Computed values

1. CsNdS2 (space group P63/mmc), +1.5% biaxial strain in the (0001) plane: hybrid DFT (HSE06) largest spin moment on one atom 2.992 μB, mean in-plane stress, positive in tension 1.279 GPa
2. CoAgGaSe2S (space group P1): hybrid DFT (HSE06) (remark: not the ground state) largest spin moment on one atom 2.591 μB
3. OsHBr6 (space group C2/m): TASK largest spin moment on one atom 1.955 μB
4. RbRhF6 (space group R-3m): hybrid DFT (HSE06) largest spin moment on one atom 1.359 μB
5. Ba2OsBiO6 (space group R-3): AM05 (remark: not the ground state) largest spin moment on one atom 1.973 μB
6. Mg3NiO4 (space group Pm-3m): DD-RSH-CAM largest spin moment on one atom 1.818 μB
7. MnCd3Se4 (space group P-42m): DFT (LDA) largest spin moment on one atom 4.561 μB
8. M'-gadolinium orthotantalate, +1% biaxial strain in the (001) plane: r2SCAN0 largest spin moment on one atom 6.960 μB, energy relative to the unstrained cell 2.177 meV/atom, mean in-plane stress, positive in tension 2.733 GPa
9. GaCoF6 (space group R-3): DFT (r2SCAN) largest spin moment on one atom 3.218 μB
10. manganic fluoride (MnF3) (space group Pm-3m): hybrid DFT (HSE06) largest spin moment on one atom 3.907 μB [experiment: MnF3 (monoclinic, C2/c): ordered moment 4 μB (for Mn, 4.2 K)]
11. NaCrTiS4 (space group Cm), at 5 GPa: DFT (r2SCAN) largest spin moment on one atom 2.754 μB
12. CaMgVI6 (space group P312), +2% biaxial strain in the (0001) plane, other dimensions held: DFT (LDA) largest spin moment on one atom 2.491 μB